HfZr₂TiN₄ (Pmm2), +1.5% uniaxial strain along [100], other dimensions held by PBE => mean NN distance 2.234 Å, shortest Ti nearest-neighbour distance 2.206 Å, largest Ti–ligand distance in the first coordination shell 2.258 Å
Hf₂WTiO₈ (Cmm2), -3.6% uniaxial strain along [001], other dimensions held by PBEsol => mean NN distance 1.974 Å, shortest Hf nearest-neighbour distance 2.024 Å, largest Hf–ligand distance in the first coordination shell 2.080 Å
Li₂TaNbO₆ (C2), -2.25% biaxial strain in the (001) plane, other dimensions held by LDA => mean NN distance 1.949 Å, shortest Nb nearest-neighbour distance 1.930 Å, largest Nb–ligand distance in the first coordination shell 1.993 Å
AuAgSn₂ (P-3m1), on the lattice of AuInSn2 by PBE => mean NN distance 2.972 Å, mean distance d_avg of the 8 nearest atoms from the Ag site 3.162 Å
BaCaW₂O₈ (I-4), -1.5% biaxial strain in the (001) plane, other dimensions held by PBEsol => mean NN distance 1.913 Å, shortest W nearest-neighbour distance 1.781 Å, largest W–ligand distance in the first coordination shell 1.786 Å
K3TaNb2O9 (P4mm), +4.5% shear strain between [110] and [001] by PBEsol (remark: doubtful: the cells may differ in a second way, such as a distortion that only some of them made, so their differences needn't come from the stated change) => mean NN distance 2.082 Å, shortest O nearest-neighbour distance 1.893 Å, largest O–ligand distance in the first coordination shell 2.139 Å
AsNbS₄ (Cm), on the lattice of SbNbS4 by r²SCAN+D3(BJ) => mean NN distance 2.379 Å, mean distance d_avg of the 6 nearest atoms from the As site 2.656 Å
KAuS5 (Ibam), +3.6% shear strain between [010] and [001] by PBE => mean NN distance 2.299 Å, shortest Au nearest-neighbour distance 2.319 Å, largest Au–ligand distance in the first coordination shell 2.320 Å
SbInSeTe2 (R3m), on the lattice of SbGaSeTe2 by PBE+D3(BJ) => mean NN distance 2.892 Å, mean distance d_avg of the 6 nearest atoms from the In site 2.863 Å
MoAg (Cmmm), +2% biaxial strain in the (100) plane, other dimensions held by PBE => mean NN distance 2.691 Å, shortest Ag nearest-neighbour distance 2.691 Å
BaSrHf2O6 (R3m) by LDA (remark: doubtful) => mean NN distance 2.193 Å
calcite-type nickel(II) carbonate, +2% uniaxial strain along [11-20], other dimensions held by r2SCAN => mean NN distance 1.447 Å, shortest O nearest-neighbour distance 1.292 Å, largest O–ligand distance in the first coordination shell 1.293 Å
BaCaTi₂O₆ (Fm-3m), on the lattice of BaSrTi2O6 by PBE => mean NN distance 2.157 Å, mean distance d_avg of the 12 nearest atoms from the Ca site 2.818 Å
KLiSe (P4/nmm), +1.6% uniaxial strain along [100], other dimensions held by PBEsol => mean NN distance 2.846 Å, shortest Li nearest-neighbour distance 2.621 Å, largest Li–ligand distance in the first coordination shell 2.655 Å
Sr₂HfPbO₆ (P4/mmm), on the lattice of Sr2HfTiO6 by r2SCAN => mean NN distance 2.163 Å, mean distance d_avg of the 6 nearest atoms from the Pb site 2.021 Å
TiTaC₂ (P4/mmm), +2% uniaxial strain along [100], other dimensions held by PBEsol => mean NN distance 2.186 Å, shortest Ta nearest-neighbour distance 2.186 Å, largest Ta–ligand distance in the first coordination shell 2.212 Å
Sc₆GaN₇ (Immm), on the lattice of Sc6InN7 by PBE => mean NN distance 2.259 Å, mean distance d_avg of the 6 nearest atoms from the Ga site 2.249 Å
B2NAs (P-6m2), on the lattice of B2NP by r²SCAN+rVV10 => mean NN distance 1.680 Å, mean distance d_avg of the 3 nearest atoms from the As site 1.680 Å
TiSnS4 (P-3m1), on the lattice of HfSnS4 by rev-vdW-DF2 => mean NN distance 2.536 Å, mean distance d_avg of the 6 nearest atoms from the Ti site 2.485 Å
HfZr₃S₂Se₆ (Pm), +3% uniaxial strain along [010], other dimensions held by PBE+D3(BJ) => mean NN distance 2.617 Å, shortest Hf nearest-neighbour distance 2.554 Å, largest Hf–ligand distance in the first coordination shell 2.706 Å
ilmenite TiFeO₃ (R-3), +2% uniaxial strain along [0001], other dimensions held by PBEsol => mean NN distance 1.927 Å, shortest O nearest-neighbour distance 1.898 Å, largest O–ligand distance in the first coordination shell 2.137 Å
Hf₂CSi (R-3m), +2% biaxial strain in the (0001) plane, other dimensions held by PBE => mean NN distance 2.443 Å, shortest Si nearest-neighbour distance 2.834 Å, largest Si–ligand distance in the first coordination shell 2.834 Å
MgZn₂S₃ (Cc), +1.8% shear strain between [001] and [010] by LDA => mean NN distance 2.316 Å, shortest Zn nearest-neighbour distance 2.295 Å, largest Zn–ligand distance in the first coordination shell 2.313 Å
LuIn₃ (Pm-3m), on the lattice of LaIn3 by PBEsol => mean NN distance 3.327 Å, mean distance d_avg of the 12 nearest atoms from the Lu site 3.327 Å